{"compound": "YScAl6", "space_group": "P4/mmm", "method": "DFT (r2SCAN)", "energy of formation [eV/atom]": -0.5}
{"compound": "T2-MgAl2C2", "space_group": "P-3m1", "method": "DFT (r2SCAN)", "energy of formation [eV/atom]": -0.2}
{"compound": "IrInS3", "space_group": "R-3, No. 148", "method": "r2SCAN+rVV10", "density [g/cm³]": 7.00, "energy above competing phases [meV/atom]": 46, "cohesive energy [eV/atom]": 4.47}
{"compound": "β-lead fluoride", "method": "DFT (r2SCAN)", "electrons' distance to the next band at their edge [eV]": 3.52, "holes' least distance to the next band, among the states near their edge [eV]": 1.62, "hole mass in the lightest direction [mₑ]": 4.60, "hole mass in the heaviest direction [mₑ]": 4.60, "distance from the holes' edge to the other spin's [eV]": 0.00, "holes' distance to the next band at their edge [eV]": 1.69}